compound & space group & case & theory & remark & result \\
\hline
isolated K⁰–Lu⁰ atom pair & - & lowest electronic state found, relative to the separate atoms & scalar-relativistic ωB97M-V & not checked against measurements & E$_{int}$ at R = 2.2 Å 2.666 eV; E$_{int}$ at R = 2.4 Å 1.567 eV; E$_{int}$ at R = 2.6 Å 0.948 eV; E$_{int}$ at R = 2.8 Å 0.595 eV; E$_{int}$ at R = 3 Å 0.362 eV; E$_{int}$ at R = 3.25 Å 0.043 eV \\
wurtzite BeO & P63mc & vacancy on O's site, charge +2, no free-carrier scattering, 1e20 defects/cm³, averaged over directions & HSE06 (partly with r²SCAN force constants) + T-matrix and Boltzmann transport & the same calculation in r2SCAN missed its lab check on dopants that give free carriers; the defect's scattering is probably a little low; a lower structure may have been missed; this charge state may not be the stable one & lattice thermal conductivity κ$_{L}$ at 200 K 251 W m⁻¹ K⁻¹; lattice thermal conductivity κ$_{L}$ at 400 K 134 W m⁻¹ K⁻¹; lattice thermal conductivity κ$_{L}$ at 600 K 97.3 W m⁻¹ K⁻¹ \\
wurtzite GaN with Mg on 12.5% of the cation sites and Zr on 12.5% of the cation sites & - & stress-free, one quasi-random Ga36Mg6Zr6N48 cell, lowest unconstrained path found for polarization reversal in 48 formula units & HSE06 on r²SCAN+rVV10 geometries & not checked against measurements & energy barrier for polarization reversal 80.7 meV per formula unit \\
α-cristobalite SiO2(101) with 4.9 single silanols per nm² & - & etch step (*O)3Si(OCH3) + HF(g) → (*O)3SiF + CH3OH(g) (HF replacing OCH3), 1.63 nm² cell & RPBE//r²SCAN+rVV10 & not checked against measurements & energy of adsorption before reaction (negative = favourable) -0.43 eV; overall reaction energy (isolated reactants to isolated products) -0.52 eV; adsorbed product complex energy with respect to the isolated reactants -0.78 eV; E$_{des}$ of the gaseous product 0.26 eV \\